Computed values

clean Cu(111) surface, reaction Mn(iPr-amd)2 → C16H33MnN4* + H* (by C-H scission; Mn(iPr-amd)2 = bis(N,N'-diisopropylacetamidinato)manganese), surface cell area 1.48 nm²
functional: RPBE//r2SCAN+rVV10
remark: r2SCAN+rVV10 missed its lab check on barriers; crowded by its periodic images; the adsorbed molecule has a nearly broken bond
transition-state energy relative to the adsorbed state: 1.34 eV

amorphous HfO2 with 6.7 OH per 100 Å² of surface, reaction O-H* + Ge2H6 → O-GeH3* + GeH4, lateral cell area 1.19 nm², under 10 Pa of gas
functional: transition-state theory on HSE06-D3(BJ)//r2SCAN+rVV10
remark: r2SCAN+rVV10 missed its lab check on sticking probabilities; a higher saddle may lie on the way; an approximate top, which may be no true saddle; one patch of a glass that a learned potential made
log10 of the net turnover frequency in s⁻¹ at 150 °C, neglecting competing reactions: -3.9
log10 of the net turnover frequency in s⁻¹ at 250 °C, neglecting competing reactions: -3.2
log10 of the net turnover frequency in s⁻¹ at 350 °C, neglecting competing reactions: -2.8
log10 of the net turnover frequency in s⁻¹ at 450 °C, neglecting competing reactions: -2.4

Ru(0001) at full monolayer H* coverage on fcc sites, tetrakis(dimethylamido)hafnium adsorbed, surface cell area 1.01 nm²
functional: r2SCAN+rVV10
nearest-neighbour distance from the molecule's Hf to surface Ru: 4.06 Å
total Bader charge of the adsorbed molecule: 0.22 e

amorphous SiO2 with 4.1 OH per 100 Å² of surface, tricarbonyl(trimethylenemethane)ruthenium adsorbed on a full inhibitor layer of 1,3-diisopropylimidazol-2-ylidene (bound by IiPr + H* → C9H17N2*; 0.7 per nm²), surface cell area 1.45 nm²
functional: r2SCAN+rVV10
remark: not checked against measurements; one patch of a glass that a learned potential made; the slab has a lower form
molecular ΔE_ads (negative for binding): -0.68 eV

bare TiN(100), reaction [C4H7O2]* + MoO2Cl2 → Cl* + [C4H7O2]MoO2Cl* at a full inhibitor layer of butanoic acid (bound by nPrCOOH → C4H7O2* + ½ H2; 5.6 per nm²), less one molecule per cell,, 1.78 nm² cell, gas at 10 Pa
functional: transition-state theory on optB88-vdW//r2SCAN+rVV10
remark: not checked against measurements; from a constrained structure, not a true saddle; in the adsorbed product the ligand only bridges to the surface; no saddle was found; the adsorbed precursor is ionized, so this holds only at about one per cell; the product can fall back, so it assumes a further step that takes 1 s; with estimated vibrations
log10 of the net turnover frequency in s⁻¹ at 250 °C, neglecting competing reactions: 1.9
log10 of the net turnover frequency in s⁻¹ at 400 °C, neglecting competing reactions: -1.9
log10 of the net turnover frequency in s⁻¹ at 550 °C, neglecting competing reactions: -4.3

clean W(110) surface, reaction Al(iBu)3 → Al(iBu)2* + iBu* (Al(iBu)3 = triisobutylaluminium) at a full inhibitor layer of (dimethylamino)trimethylsilane (bound by SiMe3(NMe2) → SiC5H14N* + ½ H2; 2.0 per nm²), less one molecule per cell,, lateral cell area 1.48 nm², under 10 Pa of gas
functional: transition-state theory on r2SCAN+rVV10
remark: not checked against measurements; from a constrained structure, not a true saddle; the product can fall back, so it assumes a further step that takes 1 s; with estimated vibrations
log10 of the net turnover frequency in s⁻¹ at 150 °C, neglecting competing reactions: 1.5
log10 of the net turnover frequency in s⁻¹ at 250 °C, neglecting competing reactions: 1.3
log10 of the net turnover frequency in s⁻¹ at 350 °C, neglecting competing reactions: 1.0

amorphous WO3 with 4.1 OH per nm² (a model of tungsten's native oxide), carrying the product of O-H* + MoOF4 → O-MoOF3* + HF, reaction MoOF3* + H2 → MoHF3(OH)*, 1.46 nm² cell
functional: ωB97M-V//r2SCAN+rVV10
remark: not checked against measurements; from a constrained structure, not a true saddle; one patch of a glass that a learned potential made; the precursor's own reaction is doubtful
transition-state energy relative to the adsorbed state: 2.21 eV
transition-state energy referenced to the reactants at infinite separation: 2.19 eV